α-cristobalite SiO2(101) with 4.9 single silanols per nm², band of the C-C stretch of CH2 bonded to C and Si (mixed with the C-C stretch of CH3 bonded to C; skeletal bend at Si bonded to C and three O; the higher in wavenumber of 2 such; one mode per cell) at the reacting site after the step O-H* + Si(nPr)(OMe)3 → O-Si(nPr)(OMe)2* + MeOH, 1.6 nm² cell / rev-vdW-DF2 (remark: the product may have lower forms) / mean length of the stretching bonds 1.542 Å